Calculated properties

gaseous GaMe2(NHMe) (name: dimethyl(methylamido)gallium) was studied in ωB97X-D3(BJ), where its gallium–carbon distance (centre to ligand) equals 1.966 angstrom, its Ga–N separation equals 1.827 angstrom, its angle between two Ga–C bonds equals 127 degrees, its narrowest C–Ga–N angle equals 116 degrees and its widest C–Ga–N angle equals 117 degrees.
Within rev-vdW-DF2 on r2SCAN+rVV10 geometries, one CO2 molecule in densified glassy SiO2 (remark: not checked against measurements; the glass is a bond-switching model; in some cells a lower path may be missing) is found to have a median permeation barrier over 5 cells (highest point on the lowest-barrier path through the glass, relative to the free gas) of 2.24 eV and a median diffusion barrier over 5 cells (highest point on the lowest-barrier path through the glass, relative to the lowest-energy site) of 2.24 eV.
Within rev-vdW-DF2, C/NiSi(111) adlayer system with atomic C on the mixed Ni/Si termination (1.16 nm² surface supercell) (remark: the surface itself rearranges) is found to have an eΦ at an adsorbate coverage of 10.4 per nm² of 4.84 eV and a mean Bader charge per adsorbate at 10.4 per nm² of -2.13 e.
Within r2SCAN+rVV10, a substrate-free HfO2 film 3 cation layers thick, cut parallel to the (111) plane of the monoclinic P21/c crystal (clean surface) (remark: not checked against measurements) is found to have a layer-resolved ECoN averaged over both slab faces, cation layer 1 from the surface of 5.5 and a layer-resolved ECoN averaged over both slab faces, cation layer 2 from the surface of 6.7.
A surface N atom (bonded to 4 Al; 2.7 Å below the surface's top heavy atom; one of 6 alike) of NH2/H-terminated AlN(10-10) (one NH2 on each top-layer Al, one H on each top-layer N) was studied in r2SCAN ΔSCF on r2SCAN+rVV10 geometries (remark: its lab check passed, but had no case like this), where its N 1s binding energy (referenced to the vacuum level, calibrated to one measured line) equals 400.91 eV, its N 1s relative binding energy (substrate line set to zero) equals 0.04 eV, its N 1s CLS in the initial-state approximation, relative to the substrate peak equals -0.11 eV and its final-state term of ΔEB(N 1s) relative to the substrate peak equals 0.15 eV.
Within r2SCAN+rVV10, the reaction Si-O + H2O → Si-OH + H-O of one molecule with one Si-O bond in amorphous La2Si2O7 (at one 1.59 Å bond picked as typical, with the attacked Si bonded to 4 O, and the leaving O to 1 Si and 2 La at angles of 95° and 119° to the bond, before the molecule comes) (remark: a learned potential made the glass) is found to have a partial charge of the attacked silicon from Bader analysis of 3.22 e and a Bader charge on the leaving O atom of -1.52 e.
Within r2SCAN+rVV10, free-standing monolayer 1H-MoS2 with three empty S columns about one ring (periodic sheet model, 75 atoms per supercell) is found to have a top filled electronic level, measured from the vacuum level of -5.76 eV and an E_LUMO vs. vacuum of -5.40 eV.
B-doped Σ3 (112)[1-10] symmetric tilt grain boundary in bcc W (area per solute atom of 0.74 nm²) was studied in r2SCAN (remark: not checked against measurements), where its free surface segregation energy E_seg (bulk W interstitial reference, most stable site on either fracture surface, exothermic negative) equals -2.78 eV.
c-[CH(O)CH2CH2CHCHCH2CH2CH]* + O* → c-[CCH2CH2CH(O)CHCH2CH2CH]* + OH* on Rh(111) was studied in r2SCAN+rVV10//rev-vdW-DF2 (remark: not checked against measurements; the slab's lower magnetic state isn't used), where its ΔrE for separately adsorbed species equals -0.20 eV.
the intermediate in the aqueous cleavage of the Si-Si bond of Si(SiH3)3-SiH3 (a cluster model of silicon) by water (3 further explicit waters, in pure water, direct path with no adduct; at this point: with the bond broken and a new group on the center) was studied in ωB97M-V/SMD//B3LYP-D4, where its Wiberg bond order between the central Si and the leaving Si equals 0.03, its IAO charge on the central Si atom equals 0.47 e, its IAO charge on the leaving Si equals -0.20 e and its WBI(Si–O, new bond) equals 0.72.
interstitial H in non-crystalline InGaZnO4 (model 7 (168 atoms/cell)) was studied in r2SCAN (remark: a learned potential made the glass; the activation energy is too high, to judge by measurements), where its long-range migration enthalpy Em from the ground-state site, q = +1 equals 1.24 eV.
Within HSE06, H interstitial near the Si(001) interface with HfO2 (0.6 Å into the Si from interface 1, the upper (001) face of Si against HfO2, bonded to 1 O at charge +1, bonded to 1 Hf + 1 Si at charge -1) (remark: one site in one model; its depth differs with its charge) is found to have a total spin magnetic moment (q = +1) of 0.00 μB, a minimum bond length at the H atom (H–O bond), charge state +1 of 0.965 angstrom and an IAO charge on the hydrogen atom (q = +1) of 0.38 e.